DFT results

Formula, Space group, Case, Method, Result, experiment
wurtzite ZnTe, P63mc, -, SevenNet-0 (machine-learned potential), formation energy -0.49 eV/atom, "ZnTe (F-43m): formation enthalpy -28.1 kcal/mol, or -0.609 eV/atom (298 K)"
CsPbCl2Br, P4/mmm, "-3% uniaxial strain along [100], other dimensions held", GGA-PBE, min. optical phonon freq. at Γ (imag. as negative) -39.93 1/cm, -
orthorhombic Zr2AlLuO7, Imma, -, GGA-PBEsol, formation energy -3.04 eV/atom, -
simple cubic Ge, -, -, DFT-LDA, N(E) within ~0.2 eV of E_F 0.456 states/eV per atom; mean carrier speed at the Fermi energy 14.43 10⁵ m/s; G_VRH 27.60 GPa; aggregate Young's modulus Y (VRH) 74.66 GPa; single-crystal elastic constant C11 179.7 GPa; single-crystal elastic constant C12 36.61 GPa, "Ge (Fd-3m): shear modulus 52 GPa (300 K), Young's modulus 128 GPa"
orthorhombic MoWO5, Amm2, +3.6% biaxial strain in the (001) plane, r²SCAN, V/N 13.9 Å³ per atom, -
monoclinic Rb2GeS3, C2/m, "+4.5% biaxial strain in the (001) plane, other dimensions held", r²SCAN, theoretical minimum direct band gap 2.722 eV, -
hexagonal NbNiS4, P-6m2, -, r2SCAN+rVV10, theoretical band gap E_g 0.00 eV, -
LiTi3O6, P-3m1, -, GGA-PBEsol, N(E) within ~0.2 eV of E_F 0.537 states/eV per atom; spin polarization near the Fermi level 76.70 %; largest atomic spin magnetic moment 0.302 Bohr magnetons, -